crystal, symmetry, system, theory, remark, result, experiment
(001) BTi surface, Pnma, 9.0 Å slab, DFT (LDA), -, avg. NN distance r_NN 1.997 Å; slab thickness between the outermost nuclei 7.889 Å; shortest interatomic distance 1.724 Å, -
(001) O2Zr surface, Pnma, 9.7 Å slab, DFT-PBEsol, -, EA 2.2 eV, O2Zr (phase not stated): electron affinity 2.5 eV
(100) Ce2GeSi surface, Pmn2_1, 3.9 Å slab, DFT (LDA), -, work function φ 3.0 eV, -
In2Te5, Cmc2_1, "point defect Sn_{In} (site 1 of 2), 12.5% Sn substitution", optB88-vdW, -, calculated E_gap (HOMO-LUMO) 0.000 eV, -
Ge3HSi, -, "sheet, Cl substituted for the outermost H atoms", DFT-PBEsol, -, avg. NN distance r_NN 2.308 Å; vertical height h between the lowest and highest atoms 14.85 Å; nearest-neighbor distance between a substituted site and the rest of the film 2.162 Å, -
Ni3Sb, Pmmn, -, LDA (VWN), -, electronic density of states near the Fermi level (within about 0.2 eV) 0.780 states/eV per atom, -
BaO6SrTi2, R3m, -, DFT-PBE, -, calculated E_g 2.4 eV, "Ba0.5Sr0.5TiO3 (alloy, Pm-3m): optical gap 3.2 eV (film, spin-coated at 8000 rpm on Si(100), annealed 850 C, reflectance Tauc plot)"
LiNa2O6Rh3, C2/m, "point defect P_{O} (site 2 of 2), 1 out of 18", DFT-PBE, -, lattice parameter a 5.471 Å; lattice constant b 9.517 Å; cell parameter along the c axis 5.487 Å; mean dopant–neighbour distance over the 6 closest atoms 2.397 Å; ΔV_atom/V_atom 5.269 %, -
AlGaO3, R-3, "point defect Zn_{Al}, 7.14% Zn substitution", DFT-PBE, -, total spin magnetic moment of the cell 1 μB; maximum local spin moment 0.118 μB, -
(11-20) MgTe3Zn2 surface, P3m1, 8.7 Å slab, HSE06@PBE, -, calculated E_g 2.8 eV, -
Al3As5GaIn, R3m, "point defect Si_{Al} (site 3 of 3), 1 out of 12", PBE+D3(BJ), doubtful: it includes the strain energy of another functional's geometry, substitution energy 1.7 eV, -
CrB4, Immm, "(110) surface, 4.9 Å film", DFT-PBEsol, doubtful, avg. NN distance r_NN 1.750 Å; slab thickness between the outermost nuclei 3.119 Å; shortest interatomic distance 1.644 Å, -
S2Sb4Se3Te, Pm, -, DFT-HSE06, doubtful: it includes the strain energy of another functional's geometry, mixing energy relative to Sb4Se3Te3 and Sb4Se3S3 in the P2/m structure -10.42 meV per atom, -
(110) GeRu surface, Pm-3m, 12.9 Å slab, DFT-r2SCAN, doubtful: it includes the strain energy of another functional's geometry, surface energy 1.4 J/m2, -
Al5In3N8, P3m1, "point defect V_{N}⁰ (site 2 of 8), 48-atom supercell, elemental reference states", DFT-PBEsol, -, formation enthalpy 0.9 eV, -
(001) scheelite-type BaO4W surface, I4_1/a, 6.5 Å slab, HSE06@PBE, -, EA 1.7 eV, -
BaGe2Sn, Cmcm, -, DFT-PBE, doubtful: it includes the strain energy of another functional's geometry, mixing energy relative to BaSn3 and BaGe3 in the P63/mmc structure 26.30 meV per atom, -
(111) Cl6Tl2W surface, Fm-3m, 17.4 Å slab, DFT (LDA), -, work function φ 4.7 eV, -
B33 ZrNi, Cmcm, "(010) surface, 10.0 Å film", EAM (force field), -, surface energy 2.0 J/m2, -
(100) Ag3Sn surface, Pmmn, 7.2 Å slab, DFT-PBEsol, -, avg. NN distance r_NN 2.911 Å; slab thickness between the outermost nuclei 5.008 Å; shortest interatomic distance 2.860 Å, -
A7 P, R-3m, -, r²SCAN+D3(BJ), "doubtful: differences from other cells or methods may come from unequal k-meshes, smearings or other settings", C44 106.3 GPa, -
Cu3TaTe4, P-43m, -, PET-OMat-S+D3(BJ) (machine-learned potential), -, atomic volume 25 Å3/atom, -
MnBi2P2I2, R-3m, "sheet, 1 layer", DFT (LDA), -, maximum local spin moment 4.093 μB, -
AsGa, -, "point defect V_{As}⁰, supercell size: 32 atoms, chemical potential limit: Ga-rich", SevenNet-l3i5 (machine-learned potential), -, formation enthalpy 1.9 eV, -